With PBE0-D3(BJ)/SMD//B3LYP-D4, we obtain for Al-P bond breaking by OH⁻(aq) in AlP modeled as an AlCl₂(H₂O)-PH₂ cluster (with 3 extra water molecules treated explicitly, 1 mol L⁻¹ etchant, via hydrolysis) (remark: this method missed its lab check; includes the metal's uptake of water; the metal may hold too few waters) a Gibbs energy of the reactant complex relative to the separated reactants (25 °C) of -78.8 kJ/mol, a Gibbs energy of the transition state relative to the separated reactants (Al-P breaks and H transfer, 25 °C) of -27.2 kJ/mol and a Gibbs energy of the product complex relative to the separated reactants (25 °C) of -141.0 kJ/mol.

Calculations on the ligand transfer F* + SnCl4 → Cl* + SnFCl3, which hands Cl to a top Zr atom (originally bonded to 6 F) on β-ZrF4(100) (1.54 nm² cell) with r²SCAN+rVV10 yield a length of the new Cl-Zr bond in the product of 2.32 Å.

With rev-vdW-DF2, we obtain for cyclo[CH₂CH₂CH₂CH₂CH₂]* + * → cyclo[CH₂CH₂CH₂CH₂CH]* + H* over Pt(111) a C-H distance in the transition state (breaking bond) of 1.56 Å, a magnitude of the transition state's imaginary frequency (rigid slab) of 886 cm-1, a net Bader charge on the adsorbate in the transition state of 0.21 e and a zero-point correction to the forward barrier of -0.09 eV.

Calculations on the dissociation of aqueous [Ce(NO₃)(H₂O)₇]²⁺ into [Ce(NO₃)(OH)(H₂O)₆]⁺ and H⁺ (ligand, in any protonation state: nitrate) with ωB97M-V/C-PCM//B3LYP-D4 with no outer waters and a literature proton hydration energy (remark: the same calculation in ωB97M-V/SMD missed its lab check) yield a pKa at 25 °C of 1.3.

With ωB97M-V/SMD//B3LYP-D4, we obtain for the first transition state for cleavage of the Si-N bond in the silicon nitride cluster model Si(NH₂)₃-NH₂ by aqueous HF₂⁻ (no further explicit waters, etchant at 1 mol/L, associative path; at this point: Si-F forms) a Si-N Wiberg bond order (bond to the leaving group) of 0.78, an intrinsic atomic orbital charge on the central Si of 1.76 e, an intrinsic atomic orbital charge on the leaving N of -1.07 e and a Si-F Wiberg bond order (forming bond) of 0.15.

With r²SCAN+rVV10, we obtain for zb-AlN:Be,Ti with Be on 16.7% and Ti on 16.7% of cation sites (fully relaxed, single Al₃₂Be₈Ti₈N₄₈ SQS) an effective coordination number of N of 4.0 and a mean bond length of N of 1.882 Å.

With DFT (LDA), we obtain for La,Sc-codoped polar orthorhombic (Pca2_1) ZrO₂ with La on 3.12% and Sc on 3.12% of the cation sites and compensating vacancies on 1.56% of the O sites (no applied stress, random alloy modelled by one Zr₃₀LaScO₆₃ SQS, single-domain, axis convention: 1 the longest axis, 3 parallel to P on the fluorite-referenced branch) (remark: not checked against measurements) an elastic constant C44 of 83 GPa, an elastic constant C55 of 85 GPa and an elastic constant C66 of 116 GPa.

With ωB97M-V/SMD//B3LYP-D4, we obtain for the aqueous oxidation of the Si-H bond of Si-H on the dimer of a nine-atom cage cut from Si(100) and capped with H (a cluster model of silicon) by ClO⁻ (1 M etchant plus 3 more explicit water molecules, one-step oxidation channel, not the lowest channel identified) (remark: this method missed its lab check; only the oxidant's O transfer was searched, and its Cl transfer may be much faster) a Gibbs energy barrier at 25 °C (largest rise from the reactants or any minimum reached first) of 93.9 kJ/mol.

With r²SCAN on HSE06 geometries, we obtain for Ir replacing Ti (Ir_Ti) in antiferrodistortive strontium titanium trioxide (charge +1, spin 1, about C1 symmetry, nucleus: O with 1 Ir at 1.89 Å, 1 Ti at 2.11 Å and 3 Sr at 2.68 to 2.79 Å, 1.89 Å from the atom with the most spin) (remark: some of the distortion may be the host's own; in a test radical the isotropic part was over 25% off the all-electron value) an isotropic ¹⁷O hyperfine coupling a of -15.4 MHz and an axial ¹⁷O hyperfine coupling b (A∥ = a + 2b) of 10.3 MHz.

With TASK, we obtain for near-interfacial H_i defect in an a-La₂O₃/a-SiO₂ stack (interface 1, depth 4.0 Å into a-La₂O₃, CN(La) = 1 and CN(O) = 1 for charge +1, CN(La) = 3 for charge -1) (remark: one site in one model; includes a wider rearrangement of the stack; the H stays a proton, with its electrons on the stack's own atoms; a charge may be bound only by the small cell; the same calculation in HSE06 missed its lab check) an effective correlation energy U (charge 0) of -2.20 eV.

Calculations on C on Si's site next to Pt on Si's site in diamond cubic Si in Fd-3m (in its lowest form at each charge) with DFT-HSE06 yield a relaxation volume (charge 0) of -28.3 Å³, a slope of the formation energy with tensile biaxial strain in the (001) plane (charge 0) of 218 meV/%, a slope of the formation energy with tensile strain under uniaxial stress along [110] (charge 0, minimum over orientations) of 35 meV/% and a slope of the formation energy with tensile strain under uniaxial stress along [110] (charge 0, maximum over orientations) of 169 meV/%.

Calculations on the gas-phase protolysis Ru(C2H5)Cp(CO)2 + CH3CH2OH → Ru(CH3CH2O)Cp(CO)2 + C2H6 with PW6B95-D3(BJ)//ωB97X-D3(BJ) (remark: the same calculation in ωB97M-V missed its lab check on transition metals' reaction enthalpies) yield a reaction enthalpy at 298 K of 4.7 kJ/mol.